Computed values

When elpasolite InNaCs<sub>2</sub>F<sub>6</sub> is calculated with r²SCAN, the F 2p orbital occupancy per atom is 5.7 and the band center ε_2p − E<sub>VBM</sub> of occupied F states is -0.65 eV.
We ran HSE06 on Sr<sub>2</sub>Se<sub>3</sub> (C2/c) and found that its calculated E<sub>gap</sub> is 2.49 eV.
When Na4Sc3PaSe8 (R-3m) is calculated with r²SCAN, the E<sub>form</sub> is -1.75 eV atom⁻¹.
When CoPt6Cu (P4/mmm) is calculated with r²SCAN, the bulk modulus K is 244 GPa.